Computed values

EuPb3 [P4/mmm], +1.8% shear strain between [110] and [001] by PBEsol → density of states within about 0.4 eV of the Fermi level 1.058 states/eV per atom, largest spin moment on one atom 6.564 μB, energy relative to the unstrained cell 0.809 meV/atom, shear stress 0.511 GPa
Au₈Sb₃As [P4mm], on the lattice of Cu8Sb3As by PBEsol → density of states within about 0.4 eV of the Fermi level 0.281 states/eV per atom
RuCo₃Si₈ [C2/m], at 6 GPa by PBEsol → density of states within about 0.4 eV of the Fermi level 0.386 states/eV per atom
CoCu₅Sn₆ [P-3m1], +1% uniaxial strain along [1-100] by PBEsol → density of states within about 0.4 eV of the Fermi level 0.434 states/eV per atom, energy relative to the unstrained cell 0.378 meV/atom, uniaxial stress, positive in tension 0.729 GPa
SrScCu₁₀ [P6/mmm] by LDA → density of states within about 0.4 eV of the Fermi level 0.508 states/eV per atom
CoNi₂Al₃ [P4/mmm] by PBEsol → density of states within about 0.4 eV of the Fermi level 0.488 states/eV per atom, spin polarisation near the Fermi level 5.79 %, largest spin moment on one atom 0.330 μB
ZrNbN2 [P3m1] by r2SCAN → density of states within about 0.4 eV of the Fermi level 0.389 states/eV per atom
Mo₅Ge₃ [I4/mcm], +0.8% biaxial strain in the (001) plane by PBE → density of states within about 0.4 eV of the Fermi level 0.680 states/eV per atom, energy relative to the unstrained cell 2.572 meV/atom, mean in-plane stress, positive in tension 3.230 GPa
Ge₂BiGaTe₅ [P3m1], P3m1 order with 40% unlike pairs by rev-vdW-DF2 → density of states within about 0.4 eV of the Fermi level 0.343 states/eV per atom, energy relative to the P3m1 order with 20% unlike pairs 0.839 meV/atom
Mo₃P [I-42m], -0.8% uniaxial strain along [100] by PBEsol → density of states within about 0.4 eV of the Fermi level 0.683 states/eV per atom, energy relative to the unstrained cell 0.762 meV/atom, uniaxial stress, positive in tension -2.114 GPa
AlVAs₂I₂ [Amm2], +1.5% uniaxial strain along [100] by LDA → density of states within about 0.4 eV of the Fermi level 0.618 states/eV per atom, largest spin moment on one atom 2.372 μB
Ba₅Si₃ [I4/mcm] by PBEsol → density of states within about 0.4 eV of the Fermi level 0.651 states/eV per atom
Co3Ni2Si10 [Immm], -3% biaxial strain in the (100) plane by LAK (remark: doubtful: the k-mesh, or the interpolation on it, may be too coarse) → density of states within about 0.4 eV of the Fermi level 0.195 states/eV per atom
SbB₂N₃ [Cm], on the lattice of AlB2N3 by LDA → density of states within about 0.4 eV of the Fermi level 0.095 states/eV per atom
NbTi5O12 [C2/m] by rVV10 (remark: doubtful: the average over energy may be far from the value at the Fermi level itself, and can even change the other way) → density of states within about 0.4 eV of the Fermi level 0.277 states/eV per atom
TaCrN₂ [P3m1], no spin by PBEsol → density of states within about 0.4 eV of the Fermi level 0.635 states/eV per atom, energy relative to the ferromagnetic start -17.83 meV per Cr atom
Ta5W2C7 [R-3m], +2% uniaxial strain along [1-100] by r2SCAN → density of states within about 0.4 eV of the Fermi level 0.346 states/eV per atom, energy relative to the unstrained cell 5.966 meV/atom, uniaxial stress, positive in tension 8.776 GPa
VSnSe₄ [P-3m1], +2% uniaxial strain along [11-20] by PBEsol → density of states within about 0.4 eV of the Fermi level 0.499 states/eV per atom, spin polarisation near the Fermi level 70.62 %, largest spin moment on one atom 1.301 μB
TaVS₅ [Pmm2], at 9 GPa by PBE → density of states within about 0.4 eV of the Fermi level 0.551 states/eV per atom, spin polarisation near the Fermi level 4.07 %, largest spin moment on one atom 0.232 μB
ZrCoAs [P4/nmm] by RPBE → density of states within about 0.4 eV of the Fermi level 0.813 states/eV per atom, energy relative to the F-43m order 595.8 meV/atom
NbW₃S₇Se [P3m1] by optB88-vdW → density of states within about 0.4 eV of the Fermi level 0.204 states/eV per atom
Fe₅Pt₃Ni₄ [Pm], +2.4% biaxial strain in the (001) plane by optB88-vdW → density of states within about 0.4 eV of the Fermi level 0.969 states/eV per atom, spin polarisation near the Fermi level -45.87 %, largest spin moment on one atom 2.895 μB
Sn4O7Te [Pmm2], on the lattice of Zr4O7Te by r2SCAN → density of states within about 0.4 eV of the Fermi level 0.115 states/eV per atom
MnNiP [Pnma] by PBE → density of states within about 0.4 eV of the Fermi level 0.583 states/eV per atom, spin polarisation near the Fermi level -43.85 %, largest spin moment on one atom 2.344 μB